First-principles data

According to r²SCAN, ScTiSnN in P-3m1 has a phonon resistivity ρph perpendicular to c at room temperature of 17.85 micro-ohm cm, a ρc (phonon-limited, 300 K) of 71.82 micro-ohm cm, an electron-phonon interaction constant lambda of 0.331 and a conduction-electron mean free path at room temperature of 7.170 nm.
According to r²SCAN, Ta4GeC2P in P-6m2 has a heat of formation of -0.72 eV per atom.
At the r²SCAN level, L10 iron platinum in P4/mmm (at 3 GPa) shows a lowest optical phonon frequency at Γ (imaginary shown as negative) of 166.8 cm^-1.
At the GGA-PBEsol level, antiperovskite Cr3GaN in Pm-3m shows a heat of formation of -0.37 eV per atom.